Simulation summary

## Sc6Ni5Pt in Cmmm
r²SCAN results
resistivity times mean free path along worst axis: 8.62 ×10⁻¹⁶ Ω m²

## C₉H₇NS₂ in #14
r2SCAN+rVV10 results
energy of formation: 0.02 eV per atom

## Ca₃MgCu in #11
r²SCAN results
reflectance (450 nm): 66 %
reflectance (550 nm): 76 %
reflectance (633 nm): 78 %
reflectance (650 nm): 79 %

## RuRh₂Pt in #123
r²SCAN results
interband ε2 (0.5 eV): 251
interband ε2 (0.75 eV): 143
interband ε2 (1 eV): 103
interband ε2 (1.25 eV): 65
interband ε2 (1.5 eV): 46
interband ε2 (2 eV): 32

## La2Cu4Zn3Al in P-4m2
r²SCAN results
field gradient Vzz (La): 2.45 ×10²¹ V/m²
field gradient's asymmetry (La): 0.75
quadrupole coupling size (La): 12.2 MHz
highest NQR line (La): 2.46 MHz
field gradient Vzz (Al): -0.61 ×10²¹ V/m²
field gradient's asymmetry (Al): 0.00

## CoCO3 in R-3c
r2SCAN+U results
mean Bader charge (Co): 1.49 e
mean Bader charge (C): 2.38 e
mean Bader charge (O): -1.29 e

## Ca2Sb2O7 in Fd-3m
r²SCAN results
electrons per atom (filled shells, Sb 5s): 0.7
band centre from the valence band top (filled shells, Sb 5s): -10.08 eV
electrons per atom (filled shells, Sb 5p): 1.1
band centre from the valence band top (filled shells, Sb 5p): -6.62 eV
electrons per atom (filled shells, O 2p): 5.2
band centre from the valence band top (filled shells, O 2p): -3.75 eV

## NdNi₂P₂ in #139
r²SCAN results
nearest neighbours (Ni–P): 2.28 Å
nearest neighbours (Nd–P): 3.05 Å

## K2Au(IO3)5 in Cmc21
r2SCAN shifted to the HSE06 gap results
onset of direct absorption at 1 per μm: 3.44 eV
computed onset above band gap: 0.10 eV
onset of direct absorption at 10 per μm: 3.49 eV
direct absorption at 589 nm: 0.00 per μm
efficiency of an ideal solar cell 0.5 μm thick by direct absorption: 1.5 %

## Cs₃AuBr in #40
r2SCAN+rVV10 results
electrons outside the atoms per formula unit: 0.05

## Ba₅GeSb₂ in #62
r²SCAN results
r2SCAN gap without the coupling: 0.74 eV

## Sc₃AgGa₂ in #164
r²SCAN results
mean Bader basin volume (Sc): 12.2 Å³
mean Bader basin volume (Ag): 25.8 Å³
mean Bader basin volume (Ga): 26.4 Å³

## Hg₃Te₂Se in #44
r2SCAN+rVV10 results
sunlight absorbed by an opaque piece: 65 %
daylight through a 10 nm film: 38 %
width of hyperbolic range: 0.00 eV
mean interband ε2 from 800 to 2500 nm: 4.8

## Li2CeTmSe4 in P2/m
r²SCAN results
remark: 4f levels left out
energy above hull: 10 meV/atom
density: 5.54 g/cm³
net moment without the 4f moments of Tm: 1 μB per formula unit

## RbIn2NpI6 in R3
r2SCAN+rVV10 results
net moment: 0.40 μB per atom

## LiCaVF₆ in #149
HSE results
computed band gap: 3.71 eV